Computed values

1. monoclinic HfO2 (P21/c), C on O's site next to Zr on Hf's site, charge +3, spin 1/2, on the O site with 3 Hf at a mean 2.08 Å, about C1 symmetry, nucleus: O with 1 C at 1.40 Å and 3 Hf at 2.19 to 2.60 Å, 1.4 Å from the atom with the most spin: HSE06 principal component of A(¹⁷O) with the smallest absolute value 3.31 MHz, intermediate-magnitude principal value of the ¹⁷O hyperfine tensor 6.50 MHz, largest-magnitude principal value of the ¹⁷O hyperfine tensor -41.8 MHz, core-polarisation term of the isotropic ¹⁷O HFCC 11.3 MHz
2. α-aluminum oxide, chromium substituting for aluminum (CrAl), charge -2, spin 5/2, about C3 symmetry, nucleus: O with 3 Al at 1.78 to 1.87 Å, 2.5 Å from the atom with the most spin, mean of 3 alike: HSE06 principal component of A(¹⁷O) with the smallest absolute value -7.91 MHz, intermediate-magnitude principal value of the ¹⁷O hyperfine tensor -7.99 MHz, largest-magnitude principal value of the ¹⁷O hyperfine tensor -11.3 MHz, core-polarisation term of the isotropic ¹⁷O HFCC 0.45 MHz